Ga₆NiCa (P4/mmm, #123)
functional: DFT (r2SCAN)
electronic density of states near the Fermi level (within about 0.2 eV): 0.264 states/eV per atom

Ge₂S₃Te (P3m1, #156)
functional: r2SCAN+rVV10
calculated density: 4.730 g/cm³
average distance from each atom to its closest neighbor: 2.511 angstrom
a-axis length: 3.440 angstrom
c-axis length: 12.64 angstrom
average distance from the Ge site to the atoms in its nearest-neighbour shell: 2.408 angstrom

Mg₂NCl (P6₃/mmc, #194)
functional: DFT-PBEsol
theoretical minimum vertical band gap: 2.358 eV

Co5Si (Cmmm)
functional: DFT (r2SCAN)
electronic density of states near the Fermi level (within about 0.2 eV): 0.622 states/eV per atom
spin polarisation in the vicinity of the Fermi level: -45.01 %
largest atomic spin magnetic moment: 1.776 Bohr magnetons

Ga₅In₃Sb₈ (P3m1, #156)
functional: DFT-PBEsol
arithmetic mean of the Voigt and Reuss shear moduli: 24.28 GPa
Young's modulus (Voigt–Reuss–Hill average): 62.16 GPa
C11: 80.73 GPa
C12: 33.18 GPa
C13: 23.98 GPa
C33: 100.3 GPa

GaAgZr₂ (P4/mmm, #123)
functional: DFT (r2SCAN)
ρph(300 K) in the ab plane: 27.46 micro-ohm cm
ρph(300 K) along c: 57.31 micro-ohm cm
EPC constant λ: 0.700
mean free path le of conduction electrons at 300 K: 4.200 nm

Ga₂B₂AsP₃ (Pm, #6)
functional: r2SCAN+SOC
mean atomic volume: 16.2 Å³/atom

CdSc3N (Pm-3m)
functional: HISS
mean atomic volume: 17.6 Å³/atom

Sc₂GeSb₂Te₇ (P3̄m1, #164)
functional: DFT (LDA)
remark: without LO-TO splitting
highest phonon wavenumber at q = 0 (without LO–TO splitting): 241 1/cm

ZnCdTl₂F₆ (P4/mmm, #123), (001) biaxial strain, ε = -1.2%
functional: DFT (r2SCAN)
mean atomic volume: 15.4 Å³/atom

V₂Hf₂C₃ (I4/mmm, #139)
functional: SevenNet-0 (machine-learned potential)
mean atomic volume: 12.2 Å³/atom

Rh₃P₃I₅F (P31m, #157)
functional: DFT (LDA)
remark: doubtful; without LO-TO splitting
highest phonon wavenumber at q = 0 (without LO–TO splitting): 436 1/cm

Y₃SeS₂ (P3̄m1, #164)
functional: DFT-PBEsol
lowest q = 0 optical phonon frequency ν_opt (minus sign if imaginary): 113.3 1/cm
ρph(300 K) in the ab plane: 27.48 micro-ohm cm
ρph(300 K) along c: 29.32 micro-ohm cm
EPC constant λ: 0.614
mean free path le of conduction electrons at 300 K: 4.679 nm

ScO₂ (C2/m, #12), [100] axis strained uniaxially by +3%
functional: hybrid DFT (HSE06)
a-axis length: 6.749 angstrom
b-axis lattice constant: 3.333 angstrom
c-axis length: 5.682 angstrom
calculated density: 4.016 g/cm³
average distance from each atom to its closest neighbor: 1.871 angstrom
distance from oxygen to the closest atom in its first coordination shell: 1.427 angstrom

ZnCdTe₂ (Pmm2, #25), (001) biaxial strain, ε = -2%
functional: hybrid DFT (HSE06)
first-shell Te bond distance (max.): 2.813 angstrom
strain perpendicular to the (001) plane: 2.300 %

Sr2IrZn (Amm2)
functional: DFT-PBEsol
lowest q = 0 optical phonon frequency ν_opt (minus sign if imaginary): 74.87 1/cm
EPC constant λ: 0.216
mean free path le of conduction electrons at 300 K: 10.18 nm